Relaxed structures from a DFT study of Co on Al's site in GaAlSb2 (P-4m2)

They can include metastable forms and reference structures, such as a clean host or a free molecule. Learned potentials proposed many of the starting structures, and made any amorphous part.

A periodic cell (Al11CoGa12Sb24), relaxed in r2SCAN+rVV10:
48
Lattice="-4.3383 -8.6766 -6.1288 4.3383 -8.6766 6.1288 -8.6766 4.3383 6.1288" pbc="T T T"
Ga -4.329 -8.628 -6.044
Al -6.62 -6.481 -3.043
Sb -2.165 -8.448 -1.731
Sb -2.186 -4.583 -1.731
Sb -2.156 -13.001 -1.503
Sb -6.52 -8.676 -1.549
Sb -6.551 -4.303 -1.49
Ga -4.292 -8.645 -0.096
Ga -4.292 -4.388 -0.091
Ga 0.005 -13.04 0.071
Ga -8.697 -4.289 0.099
Sb -4.334 -10.812 1.476
Sb -0.033 -10.813 1.505
Sb -8.648 -6.519 1.538
Sb -4.347 -6.523 1.502
Sb -0.02 -6.523 1.517
Sb -4.26 -2.2 1.451
Sb 0.02 -2.211 1.47
Sb 0.009 -15.167 1.75
Sb -8.683 -2.171 1.771
Co -10.849 -2.171 2.88
Al -10.836 -6.473 3.038
Al -6.373 -2.193 3.049
Al -2.132 -2.171 3.035
Al 2.136 -10.87 3.062
Al -6.481 -10.822 3.075
Al -2.195 -10.829 3.065
Al -6.488 -6.521 3.098
Al -2.191 -6.518 3.065
Al 2.156 -6.507 3.054
Sb -2.206 -8.683 4.64
Sb 2.18 -8.675 4.645
Sb -6.478 -4.34 4.619
Sb -2.167 -4.336 4.587
Sb -6.481 -0.02 4.601
Sb -6.503 -12.972 4.659
Sb -6.493 -8.689 4.671
Ga -8.733 -4.307 6.033
Ga -8.732 -0.063 6.019
Ga -0.013 -8.669 6.129
Ga -4.317 -4.339 6.142
Ga -0.008 -4.329 6.12
Ga -4.327 -0.019 6.138
Ga -4.346 -8.717 6.241
Sb -4.349 -6.496 7.695
Sb -0.069 -6.495 7.651
Sb -4.327 -2.178 7.677
Al -2.194 -6.486 9.251

A periodic cell (Al11CoGa12Sb24, atomic moments summing to 1.8 μB), relaxed in r2SCAN+rVV10 with forces of up to 0.18 eV/Å left:
48
Lattice="-4.3383 -8.6766 -6.1288 4.3383 -8.6766 6.1288 -8.6766 4.3383 6.1288" pbc="T T T"
Al -6.475 -6.501 -3.091
Co -2.169 -6.504 -3.036
Sb -2.178 -8.566 -1.584
Sb -2.181 -4.447 -1.582
Sb -2.162 -13.004 -1.515
Sb -6.508 -8.662 -1.529
Sb -6.518 -4.336 -1.517
Ga 0.006 -17.319 0.017
Ga 0.006 -13.055 0.024
Ga -4.318 -8.676 -0.02
Ga -0.03 -8.672 -0.03
Ga -8.674 -4.294 0.029
Ga -4.321 -4.346 -0.026
Ga -0.027 -4.348 -0.04
Sb -0.004 -10.852 1.511
Sb -4.33 -10.847 1.515
Sb -8.677 -6.494 1.523
Sb -4.352 -6.511 1.526
Sb -0.002 -6.509 1.525
Sb -4.341 -2.172 1.513
Sb -0.012 -2.169 1.51
Sb 0.125 -15.186 1.629
Sb -8.801 -2.162 1.634
Al -10.852 -6.476 3.049
Al -6.534 -2.173 3.03
Al -6.497 -10.839 3.067
Al -2.163 -10.848 3.063
Al -6.513 -6.501 3.074
Al -2.179 -6.508 3.061
Al -2.176 -2.161 3.061
Sb -6.499 -13.009 4.617
Sb -6.508 -8.677 4.615
Sb -2.18 -8.681 4.61
Sb 2.177 -8.687 4.614
Sb -6.51 -4.325 4.61
Sb -2.175 -4.337 4.601
Sb -6.506 -0.007 4.6
Ga -0.001 -8.679 6.119
Ga -4.341 -4.335 6.13
Ga -0.002 -4.338 6.119
Ga -4.338 0.004 6.12
Ga -4.342 -8.716 6.151
Sb -4.328 -6.517 7.652
Sb 0.012 -6.507 7.651
Sb -4.332 -2.165 7.658
Al -6.505 -6.538 9.176
Al -2.158 -6.505 9.197
Al -6.511 -2.166 9.183

A periodic cell (Al11CoGa12Sb24, atomic moments summing to 3 μB), relaxed in r2SCAN+rVV10 with forces of up to 0.13 eV/Å left:
48
Lattice="-4.3383 -8.6766 -6.1288 4.3383 -8.6766 6.1288 -8.6766 4.3383 6.1288" pbc="T T T"
Al -6.486 -6.498 -3.083
Al -2.175 -10.831 -3.044
Sb -2.173 -8.593 -1.605
Sb -2.178 -4.418 -1.608
Sb -2.159 -13.015 -1.509
Sb -6.505 -8.668 -1.517
Sb -6.508 -4.34 -1.505
Ga 0.003 -17.312 0.027
Ga 0 -13.057 0.036
Ga -4.299 -8.681 -0.035
Ga -0.048 -8.691 -0.036
Ga -8.67 -4.299 0.029
Ga -4.297 -4.337 -0.033
Ga -0.052 -4.332 -0.041
Sb -4.336 -10.84 1.525
Sb 0.007 -10.844 1.531
Sb -8.688 -6.505 1.528
Sb -4.345 -6.509 1.515
Sb 0 -6.508 1.51
Sb -4.342 -2.175 1.518
Sb 0.004 -2.175 1.519
Sb 0.092 -15.187 1.615
Sb -8.766 -2.168 1.601
Al -2.17 -6.509 3.045
Al -6.529 -2.169 3.031
Al -2.168 -2.155 3.049
Al -2.163 -10.853 3.061
Al 2.173 -10.855 3.087
Al -6.503 -10.842 3.066
Al -6.512 -6.506 3.057
Al 2.16 -6.503 3.061
Co -10.843 -2.164 3.061
Sb -6.504 -13.012 4.623
Sb -6.513 -8.67 4.621
Sb -2.175 -8.676 4.613
Sb 2.182 -8.669 4.616
Sb -6.518 -4.329 4.611
Sb -2.169 -4.333 4.604
Sb -6.52 -0.01 4.609
Ga 0.007 -8.677 6.119
Ga -4.34 -4.342 6.121
Ga 0.003 -4.34 6.123
Ga -4.342 0.006 6.117
Ga -4.337 -8.716 6.15
Sb -4.341 -6.512 7.657
Sb 0.001 -6.513 7.66
Sb -4.338 -2.167 7.661
Al -2.172 -6.504 9.197

A periodic cell (Al11CoGa12Sb24, charge +2), relaxed in r2SCAN+rVV10:
48
Lattice="-4.3383 -8.6766 -6.1288 4.3383 -8.6766 6.1288 -8.6766 4.3383 6.1288" pbc="T T T"
Al -6.439 -6.485 -3.026
Co -2.158 -6.509 -2.956
Sb -2.183 -8.612 -1.662
Sb -2.209 -4.425 -1.647
Sb -2.14 -13.032 -1.481
Sb -6.509 -8.678 -1.542
Sb -6.547 -4.299 -1.488
Ga -4.328 -13.011 -0.002
Ga -4.336 -8.658 -0.043
Ga -4.351 -4.357 -0.032
Ga -12.966 -4.337 0.032
Ga -8.736 -4.337 0.026
Sb -4.308 -10.829 1.493
Sb -0.003 -10.82 1.531
Sb -8.684 -6.522 1.511
Sb -4.324 -6.515 1.506
Sb -0.021 -6.523 1.523
Sb -4.391 -2.179 1.51
Sb -0.046 -2.198 1.502
Sb 0.244 -15.168 1.677
Sb -8.919 -2.167 1.657
Al -6.489 -10.819 3.034
Al -10.866 -6.561 3.013
Al -6.508 -6.499 3.036
Al -2.173 -10.821 3.075
Al -2.182 -6.515 3.08
Al -6.579 -2.188 3.072
Al -2.212 -2.181 3.056
Sb -6.509 -12.988 4.587
Sb -6.492 -8.667 4.598
Sb -6.5 -4.354 4.604
Sb -2.159 -4.341 4.604
Sb -6.511 -0.001 4.592
Sb -2.188 -8.682 4.653
Sb 2.189 -8.652 4.665
Ga 0 -8.676 6.14
Ga -8.7 -4.316 6.062
Ga -4.322 -4.335 6.12
Ga -8.702 -0.047 6.063
Ga -4.341 -0.022 6.109
Ga -8.62 -8.659 6.155
Ga -4.373 -8.675 6.162
Sb -4.335 -2.175 7.649
Sb -4.309 -6.501 7.668
Sb 0.066 -6.5 7.655
Al -6.49 -6.46 9.172
Al -2.119 -6.507 9.19
Al -6.507 -2.169 9.171

A periodic cell (Al11CoGa12Sb24, charge +2, atomic moments summing to 1.8 μB), relaxed in r2SCAN+rVV10 with forces of up to 0.20 eV/Å left:
48
Lattice="-4.3383 -8.6766 -6.1288 4.3383 -8.6766 6.1288 -8.6766 4.3383 6.1288" pbc="T T T"
Ga -4.322 -8.639 -6.086
Al -6.534 -6.484 -3.06
Sb -2.167 -8.587 -1.652
Sb -2.183 -4.439 -1.635
Sb -2.152 -13.021 -1.488
Sb -6.513 -8.681 -1.543
Sb -6.54 -4.31 -1.487
Ga -4.32 -8.663 -0.07
Ga -4.327 -4.372 -0.056
Ga 0.015 -13.032 0.041
Ga -8.706 -4.314 0.049
Sb -4.326 -10.822 1.501
Sb -0.014 -10.819 1.529
Sb -8.674 -6.527 1.52
Sb -4.345 -6.525 1.511
Sb -0.011 -6.521 1.525
Sb -4.317 -2.193 1.486
Sb -0.003 -2.196 1.491
Sb 0.088 -15.169 1.689
Sb -8.76 -2.164 1.673
Al -6.493 -10.822 3.047
Al -10.849 -6.53 3.033
Al -6.476 -2.194 3.03
Al -2.162 -2.181 3.03
Al -2.181 -10.825 3.063
Al 2.164 -10.818 3.06
Al -6.511 -6.516 3.057
Al -2.183 -6.52 3.052
Co -10.842 -2.164 3.056
Sb -6.508 -12.979 4.635
Sb -6.5 -8.677 4.647
Sb -6.491 -4.345 4.615
Sb -2.162 -4.341 4.605
Sb -6.5 -0.02 4.593
Sb -2.187 -8.676 4.652
Sb 2.178 -8.654 4.657
Ga -0.001 -8.667 6.133
Ga -8.705 -4.323 6.057
Ga -4.321 -4.338 6.118
Ga 0.003 -4.335 6.115
Ga -8.699 -0.042 6.054
Ga -4.337 -0.021 6.103
Ga -4.351 -8.689 6.184
Sb -4.334 -6.492 7.682
Sb -0.014 -6.495 7.666
Sb -4.336 -2.173 7.667
Al -2.17 -6.491 9.215
Al -6.511 -2.167 9.181

A periodic cell (Al11CoGa12Sb24, charge +2, atomic moments summing to 3 μB), relaxed in r2SCAN+rVV10 with forces of up to 0.18 eV/Å left:
48
Lattice="-4.3383 -8.6766 -6.1288 4.3383 -8.6766 6.1288 -8.6766 4.3383 6.1288" pbc="T T T"
Al -2.168 -10.792 -3.053
Al -6.494 -6.503 -3.084
Sb -2.194 -8.526 -1.563
Sb -2.164 -4.445 -1.575
Sb -2.157 -12.998 -1.508
Sb -6.508 -8.664 -1.501
Sb -6.514 -4.343 -1.508
Ga 0.003 -17.319 0.009
Ga 0.014 -13.064 0.019
Ga -8.679 -8.656 0.003
Ga -4.32 -8.675 -0.006
Ga -8.679 -4.299 0
Ga -4.316 -4.343 -0.035
Sb -4.333 -10.848 1.52
Sb -0.009 -10.846 1.51
Sb -8.684 -6.481 1.537
Sb -4.36 -6.495 1.536
Sb 0.003 -6.493 1.528
Sb -4.336 -2.178 1.513
Sb 0.002 -2.16 1.534
Sb 0.095 -15.199 1.63
Sb -8.783 -2.168 1.611
Al -2.163 -10.863 3.05
Al -2.178 -6.519 3.042
Al -6.53 -2.168 3.024
Al -6.494 -10.85 3.056
Al -6.519 -6.501 3.07
Co -10.843 -2.154 3.058
Al -2.178 -2.152 3.059
Sb -6.513 -13.02 4.617
Sb -6.511 -8.674 4.619
Sb -2.178 -8.686 4.608
Sb 2.176 -8.696 4.617
Sb -6.507 -4.316 4.623
Sb -2.169 -4.338 4.609
Sb -6.498 -0.009 4.612
Ga -4.335 -8.729 6.13
Ga -0.003 -8.682 6.108
Ga 0.002 -4.352 6.107
Ga -8.699 -4.34 6.093
Ga -4.335 -4.348 6.121
Ga -8.696 0.014 6.095
Sb -4.338 -6.529 7.649
Sb 0.007 -6.518 7.652
Sb -4.329 -2.166 7.663
Al -6.51 -6.545 9.176
Al -2.17 -6.51 9.182
Al -6.503 -2.178 9.185

A periodic cell (Al11CoGa12Sb24, charge -2, atomic moments summing to 1.8 μB), relaxed in r2SCAN+rVV10 with forces of up to 0.16 eV/Å left:
48
Lattice="-4.3383 -8.6766 -6.1288 4.3383 -8.6766 6.1288 -8.6766 4.3383 6.1288" pbc="T T T"
Ga -4.361 -8.629 -6.081
Al -6.529 -6.501 -3.08
Al -2.161 -10.786 -3.015
Sb -2.154 -8.494 -1.666
Sb -2.159 -4.518 -1.668
Sb -2.171 -13.004 -1.525
Sb -6.492 -8.665 -1.517
Sb -6.501 -4.343 -1.511
Ga -4.247 -8.676 -0.053
Ga -4.25 -4.341 -0.059
Ga -0.02 -13.06 0.049
Ga -8.671 -8.662 0.004
Ga -0.081 -8.697 -0.043
Ga -0.081 -4.325 -0.043
Ga -8.654 -4.28 0.055
Sb 0.002 -10.851 1.522
Sb -4.339 -10.836 1.515
Sb -8.672 -6.499 1.539
Sb -4.34 -6.509 1.506
Sb 0 -6.511 1.494
Sb -4.304 -2.178 1.504
Sb 0.03 -2.169 1.518
Sb 0.031 -15.184 1.614
Sb -8.729 -2.176 1.652
Co -10.871 -2.166 2.943
Al -2.167 -6.509 3.049
Al -6.478 -2.166 3.037
Al -2.167 -10.861 3.067
Al 2.149 -10.9 3.116
Al -6.499 -10.843 3.086
Al -6.494 -6.508 3.082
Al 2.148 -6.502 3.061
Al -2.143 -2.146 3.058
Sb -6.507 -13.006 4.64
Sb -6.506 -8.677 4.636
Sb -2.182 -8.678 4.601
Sb 2.17 -8.678 4.598
Sb -6.517 -4.325 4.611
Sb -2.177 -4.332 4.593
Sb -6.515 -0.01 4.615
Ga -0.002 -8.678 6.125
Ga -4.348 -4.346 6.14
Ga -0.007 -4.338 6.13
Ga -4.327 -8.745 6.19
Sb -4.363 -6.518 7.665
Sb -0.039 -6.509 7.657
Sb -4.335 -2.166 7.661
Al -2.199 -6.501 9.223

A periodic cell (Al11CoGa12Sb24, charge -4), relaxed in r2SCAN+rVV10 with forces of up to 0.10 eV/Å left:
48
Lattice="-4.3383 -8.6766 -6.1288 4.3383 -8.6766 6.1288 -8.6766 4.3383 6.1288" pbc="T T T"
Al -6.418 -6.512 -3.138
Al -2.216 -10.788 -2.984
Sb -2.167 -8.465 -1.716
Sb -2.157 -4.545 -1.73
Sb -2.207 -13.026 -1.543
Sb -6.483 -8.637 -1.499
Sb -6.458 -4.377 -1.528
Ga -0.13 -8.731 -0.059
Ga -4.204 -4.307 -0.071
Ga -0.06 -17.235 0.046
Ga -0.047 -13.161 0.041
Ga -4.213 -8.716 -0.045
Ga -8.693 -8.631 -0.007
Ga -0.139 -4.259 -0.047
Ga -8.615 -4.236 0.056
Sb -0.002 -6.494 1.412
Sb -4.362 -10.877 1.547
Sb 0 -10.91 1.479
Sb -4.351 -6.496 1.474
Sb -4.35 -2.146 1.524
Sb -0.005 -2.109 1.524
Sb -8.723 -6.477 1.552
Sb 0.241 -15.201 1.673
Sb -8.887 -2.17 1.696
Al -2.154 -6.499 2.998
Al 2.111 -6.501 3.022
Al -6.571 -2.132 3.006
Al -6.523 -10.875 3.114
Al -2.142 -10.896 3.051
Al 2.108 -10.901 3.121
Al -6.51 -6.513 3.059
Co -10.84 -2.173 3.056
Al -2.174 -2.111 3.068
Sb -2.174 -8.672 4.541
Sb -6.52 -8.675 4.626
Sb 2.14 -8.668 4.561
Sb -6.559 -4.311 4.58
Sb -2.203 -4.331 4.577
Sb -6.557 0.008 4.616
Sb -6.514 -13.04 4.667
Ga -0.018 -8.666 6.104
Ga -4.389 -4.359 6.122
Ga -0.033 -4.358 6.131
Ga -4.309 -8.787 6.173
Sb -4.343 -2.161 7.644
Sb -4.402 -6.535 7.653
Sb -0.019 -6.521 7.673
Al -2.216 -6.495 9.203

A periodic cell (Al11CoGa12Sb24, charge -3, atomic moments summing to 1.1 μB), relaxed in r2SCAN+rVV10 with forces of up to 0.22 eV/Å left:
48
Lattice="-4.3383 -8.6766 -6.1288 4.3383 -8.6766 6.1288 -8.6766 4.3383 6.1288" pbc="T T T"
Al -6.471 -6.504 -3.104
Al -2.177 -10.768 -3.014
Sb -2.153 -8.47 -1.673
Sb -2.169 -4.557 -1.699
Sb -2.191 -12.993 -1.539
Sb -6.478 -8.651 -1.504
Sb -6.479 -4.359 -1.506
Ga -4.228 -4.327 -0.051
Ga -0.112 -4.299 -0.054
Ga -0.034 -13.102 0.042
Ga -8.674 -8.651 0
Ga -4.225 -8.696 -0.035
Ga -0.094 -8.709 -0.035
Ga -0.015 -17.273 0.063
Ga -8.634 -4.258 0.06
Sb -4.346 -10.859 1.542
Sb 0.008 -10.88 1.511
Sb -8.68 -6.49 1.542
Sb -4.341 -6.504 1.507
Sb 0.011 -6.496 1.47
Sb -4.325 -2.16 1.52
Sb 0.011 -2.151 1.52
Sb 0.137 -15.177 1.654
Sb -8.804 -2.163 1.667
Al -2.154 -6.501 3.031
Co -10.847 -2.193 2.984
Al -6.528 -2.15 3.026
Al -6.506 -10.86 3.102
Al -2.151 -10.882 3.067
Al 2.146 -10.919 3.118
Al -6.495 -6.509 3.082
Al 2.139 -6.499 3.059
Al -2.157 -2.129 3.069
Sb -6.512 -8.68 4.63
Sb -2.169 -8.673 4.571
Sb 2.185 -8.683 4.594
Sb -6.534 -4.316 4.604
Sb -2.19 -4.33 4.593
Sb -6.53 0 4.618
Sb -6.502 -13.025 4.65
Ga 0.003 -8.674 6.115
Ga -4.367 -4.347 6.141
Ga -0.019 -4.342 6.132
Ga -4.313 -8.763 6.17
Sb -4.368 -6.529 7.655
Sb -0.02 -6.514 7.66
Sb -4.336 -2.162 7.662
Al -2.197 -6.502 9.212

A periodic cell (Al11CoGa12Sb24, charge -1, atomic moments summing to 2.5 μB), relaxed in r2SCAN+rVV10 with forces of up to 0.13 eV/Å left:
48
Lattice="-4.3383 -8.6766 -6.1288 4.3383 -8.6766 6.1288 -8.6766 4.3383 6.1288" pbc="T T T"
Ga -4.341 -8.638 -6.095
Al -2.172 -10.831 -3.05
Al -6.475 -6.497 -3.083
Co -2.166 -6.504 -3.042
Sb -2.173 -8.593 -1.607
Sb -2.177 -4.42 -1.608
Sb -2.161 -13.017 -1.518
Sb -6.504 -8.666 -1.531
Sb -6.511 -4.336 -1.514
Ga 0.002 -13.057 0.039
Ga -8.676 -8.669 -0.006
Ga -4.302 -8.685 -0.028
Ga -0.045 -8.691 -0.03
Ga -8.673 -4.296 0.037
Ga -4.301 -4.336 -0.027
Ga -0.049 -4.33 -0.034
Sb 0.003 -10.851 1.519
Sb -4.335 -10.846 1.517
Sb -8.68 -6.502 1.523
Sb -4.339 -6.512 1.507
Sb -0.01 -6.509 1.501
Sb -4.341 -2.171 1.515
Sb 0 -2.171 1.514
Sb 0.111 -15.187 1.613
Sb -8.78 -2.167 1.612
Al -6.532 -2.168 3.038
Al -2.164 -10.85 3.069
Al 2.171 -10.857 3.078
Al -6.502 -10.842 3.075
Al -6.505 -6.503 3.065
Al -2.174 -6.51 3.058
Al 2.155 -6.504 3.053
Al -2.17 -2.159 3.061
Sb -6.505 -13.01 4.618
Sb -6.51 -8.671 4.611
Sb -2.18 -8.678 4.607
Sb 2.175 -8.671 4.608
Sb -6.514 -4.329 4.601
Sb -2.174 -4.336 4.596
Sb -6.514 -0.006 4.602
Ga -0.001 -8.677 6.126
Ga -4.343 -4.34 6.132
Ga -0.001 -4.341 6.126
Ga -4.343 -8.716 6.161
Sb -4.334 -6.513 7.653
Sb 0.008 -6.509 7.653
Sb -4.335 -2.165 7.652
Al -2.164 -6.503 9.205

A periodic cell (Al11CoGa12Sb24, charge +1, atomic moments summing to 1.2 μB), relaxed in r2SCAN+rVV10 with forces of up to 0.21 eV/Å left:
48
Lattice="-4.3383 -8.6766 -6.1288 4.3383 -8.6766 6.1288 -8.6766 4.3383 6.1288" pbc="T T T"
Ga -4.328 -8.636 -6.081
Al -6.524 -6.486 -3.067
Co -2.165 -6.51 -3.031
Sb -2.168 -8.602 -1.659
Sb -2.182 -4.434 -1.651
Sb -6.515 -8.675 -1.556
Sb -2.153 -13.028 -1.499
Sb -6.544 -4.309 -1.501
Ga -4.322 -8.666 -0.068
Ga -4.327 -4.369 -0.06
Ga 0.017 -13.035 0.044
Ga -8.703 -4.302 0.059
Sb -4.327 -10.83 1.489
Sb -0.02 -10.829 1.515
Sb -8.661 -6.52 1.516
Sb -4.34 -6.525 1.498
Sb -0.024 -6.523 1.511
Sb -4.32 -2.191 1.484
Sb -0.013 -2.192 1.484
Sb 0.117 -15.169 1.7
Sb -8.787 -2.159 1.701
Al -10.849 -6.541 3.016
Al -6.483 -2.193 3.038
Al -2.168 -2.182 3.041
Al -6.487 -10.82 3.064
Al -2.186 -10.822 3.067
Al -6.5 -6.512 3.068
Al -2.189 -6.517 3.063
Sb -6.505 -12.977 4.637
Sb -6.492 -8.678 4.644
Sb -2.194 -8.679 4.641
Sb -6.484 -4.345 4.61
Sb -2.164 -4.343 4.593
Sb -6.491 -0.016 4.593
Sb 2.167 -8.653 4.653
Ga -0.015 -8.668 6.141
Ga -8.705 -4.323 6.054
Ga -4.319 -4.335 6.128
Ga -0.001 -4.334 6.117
Ga -8.701 -0.04 6.05
Ga -4.329 -0.024 6.117
Ga -4.349 -8.687 6.2
Sb -4.325 -6.492 7.685
Sb -0.012 -6.492 7.66
Sb -4.327 -2.177 7.665
Al -6.518 -6.469 9.175
Al -2.161 -6.492 9.229
Al -6.519 -2.17 9.167

A periodic cell (Al11CoGa12Sb24, charge +1, atomic moments summing to 2.4 μB), relaxed in r2SCAN+rVV10 with forces of up to 0.16 eV/Å left:
48
Lattice="-4.3383 -8.6766 -6.1288 4.3383 -8.6766 6.1288 -8.6766 4.3383 6.1288" pbc="T T T"
Al -2.176 -10.813 -3.072
Al -6.486 -6.5 -3.087
Sb -2.174 -8.561 -1.585
Sb -2.183 -4.451 -1.575
Sb -2.161 -12.999 -1.506
Sb -6.508 -8.666 -1.515
Sb -6.516 -4.338 -1.507
Ga 0.003 -13.049 0.022
Ga -4.313 -8.671 -0.03
Ga -0.029 -8.673 -0.036
Ga -0.029 -4.351 -0.042
Ga -8.675 -4.301 0.017
Ga -4.322 -4.347 -0.03
Sb -4.331 -10.836 1.523
Sb -0.001 -10.841 1.525
Sb -8.685 -6.501 1.527
Sb -4.355 -6.507 1.532
Sb 0.003 -6.508 1.534
Sb -4.342 -2.175 1.516
Sb -0.008 -2.173 1.515
Sb 0.099 -15.183 1.624
Sb -8.779 -2.168 1.615
Al -2.176 -6.511 3.048
Al -6.528 -2.173 3.024
Al -2.174 -2.159 3.049
Al -6.499 -10.839 3.057
Al -2.164 -10.848 3.058
Al -6.519 -6.506 3.064
Al 2.168 -6.504 3.063
Co -10.845 -2.161 3.057
Sb -6.502 -13.01 4.619
Sb -6.511 -8.675 4.627
Sb -2.175 -8.678 4.621
Sb 2.184 -8.686 4.622
Sb -6.511 -4.326 4.616
Sb -2.17 -4.334 4.61
Sb -6.511 -0.011 4.605
Ga -8.666 -12.979 6.142
Ga -4.337 -8.714 6.143
Ga 0.007 -8.677 6.114
Ga -4.337 -4.341 6.12
Ga 0.002 -4.336 6.117
Ga -4.342 -0.002 6.113
Sb -4.336 -6.517 7.66
Sb 0.009 -6.51 7.656
Sb -4.338 -2.169 7.667
Al -6.505 -6.541 9.19
Al -2.163 -6.505 9.188

A periodic cell (Al11CoGa12Sb24, charge +1, atomic moments summing to 3.6 μB), relaxed in r2SCAN+rVV10 with forces of up to 0.15 eV/Å left:
48
Lattice="-4.3383 -8.6766 -6.1288 4.3383 -8.6766 6.1288 -8.6766 4.3383 6.1288" pbc="T T T"
Al -6.489 -6.5 -3.081
Al -2.165 -10.815 -3.028
Sb -2.192 -8.56 -1.589
Sb -2.159 -4.415 -1.603
Sb -2.156 -13.013 -1.511
Sb -6.506 -8.665 -1.506
Sb -6.508 -4.344 -1.508
Ga -0.002 -17.317 0.019
Ga 0.008 -13.068 0.037
Ga -8.68 -8.657 0.004
Ga -4.308 -8.682 -0.013
Ga -0.035 -8.692 -0.034
Ga -8.673 -4.299 0.014
Ga -4.297 -4.331 -0.039
Ga -0.035 -4.31 -0.035
Sb -4.338 -10.848 1.522
Sb -0.003 -10.844 1.519
Sb -8.688 -6.491 1.534
Sb -4.35 -6.494 1.516
Sb -0.002 -6.492 1.507
Sb -4.337 -2.177 1.516
Sb 0.014 -2.163 1.536
Sb 0.092 -15.206 1.616
Sb -8.773 -2.17 1.595
Al -2.174 -6.519 3.04
Al -6.532 -2.168 3.031
Al -6.501 -10.851 3.064
Al -2.165 -10.863 3.056
Al 2.166 -10.858 3.079
Al -6.512 -6.505 3.06
Co -10.84 -2.154 3.063
Al -2.171 -2.15 3.059
Sb -6.512 -13.019 4.618
Sb -6.516 -8.669 4.617
Sb -2.18 -8.682 4.607
Sb 2.173 -8.675 4.614
Sb -6.513 -4.323 4.615
Sb -2.169 -4.336 4.603
Sb -6.505 -0.01 4.609
Ga -4.339 -8.725 6.141
Ga -0.004 -8.681 6.116
Ga -4.338 -4.353 6.122
Ga 0.003 -4.354 6.114
Sb -4.344 -6.522 7.652
Sb 0.005 -6.517 7.655
Sb -4.333 -2.167 7.657
Al -2.173 -6.508 9.19
Al -6.511 -2.176 9.185

A periodic cell (Al23CoGa24Sb48, atomic moments summing to 1.9 μB), relaxed in r2SCAN+rVV10:
96
Lattice="8.6766 0 -12.2576 4.3383 13.0149 -6.1288 8.6766 4.3383 12.2576" pbc="T T T"
Sb 15.207 13.096 -13.869
Sb 10.84 8.671 -13.785
Sb 10.852 13.018 -13.791
Ga 13.01 8.677 -12.266
Ga 13.045 13.045 -12.302
Ga 8.672 0.04 -12.235
Ga 8.669 4.297 -12.234
Sb 13.028 10.862 -10.76
Sb 8.783 2.16 -10.653
Sb 8.684 6.494 -10.744
Sb 13.007 6.498 -10.735
Sb 8.674 10.847 -10.742
Sb 17.366 15.192 -10.746
Al 6.535 2.172 -9.223
Co 10.849 2.16 -9.199
Al 10.837 6.478 -9.183
Al 15.188 10.845 -9.202
Al 10.844 10.857 -9.204
Al 15.189 15.179 -9.21
Sb 10.85 4.223 -7.738
Sb 6.515 4.331 -7.661
Sb 6.507 8.676 -7.661
Sb 10.853 8.671 -7.666
Sb 15.187 8.673 -7.66
Sb 15.189 13.014 -7.659
Sb 6.5 13.016 -7.645
Sb 10.844 13.021 -7.645
Ga 12.973 4.337 -6.165
Ga 8.708 4.353 -6.168
Ga 8.676 8.676 -6.136
Ga 13.016 8.67 -6.135
Ga 8.665 13.047 -6.111
Ga 13.02 13.008 -6.131
Ga 17.357 13.012 -6.131
Sb 4.337 2.173 -4.617
Sb 8.679 2.187 -4.624
Sb 4.339 6.506 -4.612
Sb 8.674 6.502 -4.608
Sb 13.02 6.5 -4.619
Sb 8.679 10.849 -4.618
Sb 13.017 10.84 -4.609
Sb 17.354 10.845 -4.608
Sb 4.344 10.853 -4.617
Sb 13.002 15.182 -4.612
Sb 17.349 15.183 -4.607
Al 6.505 2.166 -3.072
Al 2.168 6.496 -3.064
Al 6.498 6.504 -3.057
Al 10.851 6.501 -3.077
Al 15.182 6.498 -3.073
Al 10.843 10.845 -3.07
Al 15.187 10.831 -3.063
Al 6.508 10.87 -3.069
Al 15.175 15.18 -3.07
Al 19.527 15.184 -3.074
Sb 2.162 4.326 -1.515
Sb 6.498 4.32 -1.505
Sb 10.854 4.332 -1.534
Sb 15.192 4.34 -1.521
Sb 6.512 8.684 -1.523
Sb 10.855 8.671 -1.535
Sb 15.188 8.659 -1.521
Sb 10.846 13.012 -1.523
Sb 15.178 13.008 -1.53
Ga 4.315 4.299 0.033
Ga 8.686 4.334 -0.006
Ga 13.021 4.336 -0.006
Ga 8.687 8.678 -0.011
Ga 13.018 8.675 -0.006
Ga 8.651 13.028 -0.03
Ga 13.011 13.016 -0.003
Ga 17.346 13.01 -0.003
Sb 8.681 6.508 1.515
Sb 13.026 6.508 1.514
Sb 13.017 10.847 1.517
Sb 8.674 10.855 1.502
Sb 13.014 15.189 1.518
Sb 4.253 2.143 1.613
Al 10.843 10.848 3.05
Al 6.486 2.165 3.055
Al 6.508 6.5 3.058
Al 10.856 6.506 3.052
Al 15.187 10.842 3.057
Al 10.847 15.187 3.063
Al 15.18 15.192 3.064
Sb 6.499 4.333 4.606
Sb 10.842 4.337 4.597
Sb 10.844 8.677 4.591
Sb 10.846 13.013 4.598
Ga 8.672 4.339 6.12
Ga 13.016 4.34 6.116
Ga 8.68 8.674 6.124
Ga 13.016 8.678 6.115
Ga 13.014 13.017 6.124
Sb 8.678 6.509 7.646
Al 10.844 6.5 9.192
